Calculated properties

According to DFT-PBEsol, RhPdPbSb (space group No. 156) has a formation energy per atom of -0.31 eV/atom.
According to r2SCAN+rVV10, BaMgSe2 (space group No. 36) has a formation energy per atom of -1.92 eV/atom.
According to r2SCAN+U, manganese(IV) fluoride (MnF4) (space group No. 122) has a formation energy per atom of -2.41 eV/atom. In experiments on MnF4 (phase not stated), the formation enthalpy is -1108 kJ/mol, or -2.297 eV/atom (298 K).
According to DFT-r2SCAN, LiThSb (space group P4/nmm) has a formation energy per atom of -0.80 eV/atom.
According to DFT-r2SCAN, BaSrZr2O6 (space group No. 26) has a formation energy per atom of -3.58 eV/atom.
According to r2SCAN+rVV10, rubidium cyanate (RbOCN) (space group No. 46) has a formation energy per atom of -1.11 eV/atom.
According to r2SCAN+rVV10, K3H (space group No. 63) has a formation energy per atom of -0.11 eV/atom.
At the DFT-r2SCAN level, La2BiThO4 (space group No. 123) shows a formation energy per atom of -3.40 eV/atom.
At the DFT-r2SCAN level, TlCaF3 (space group Pm-3m) shows a formation energy per atom of -3.26 eV/atom.
At the DFT-r2SCAN level, Ba4AlSi3 (space group C2/m) shows a formation energy per atom of -0.45 eV/atom.
According to r2SCAN+rVV10, BaNdBi6 (space group No. 225) has a formation energy per atom of -0.53 eV/atom.
According to DFT-PBEsol, Hf4CN2S2 (space group P-3m1) has a formation energy per atom of -1.56 eV/atom.